Computed values

Compound & Case & Method & Remark & Result \\
\hline
H⁺ release from [Sn(NH$_2$OH)(H$_2$O)$_4$]²⁺ yielding [Sn(NH$_2$OH)(OH)(H$_2$O)$_2$]⁺ + H$_2$O in water & ligand, in any protonation state: hydroxylamine & PBE0-D3(BJ)/SMD//B3LYP-D4 with 12 explicit outer waters & the same calculation in ωB97M-V/SMD missed its lab check; the method's mean absolute error on like measurements is 2.2 log units & −log₁₀ K$_a$ (T = 25 °C) -0.1 \\
the reaction SiH2I2* → SiH2I* + I* on Ni-terminated δ-Ni2Si(100) (axes b < a < c) precovered with 13.4 Si per nm² & 1.05 nm² cell & harmonic transition-state theory on optB88-vdW//rev-vdW-DF2 & the same calculation in rev-vdW-DF2 missed its lab check on clean surfaces' barriers; the surface itself rearranges; the saddle is mainly another motion than the bond's breaking & lg(k$_{fwd}$/s⁻¹) at 200 °C 8.8; lg(k$_{fwd}$/s⁻¹) at 300 °C 9.4; lg(k$_{fwd}$/s⁻¹) at 400 °C 9.8; log10 of the backward rate constant in site⁻¹ s⁻¹ at 300 °C and unit coverages -3.5; log10 of the probability of reaction per surface impingement from the gas at 300 °C -1.4 \\